Calculated properties

HfLi₂MoO₆ (space group R3) was studied in HSE06, where its calculated bandgap equals 4.53 eV.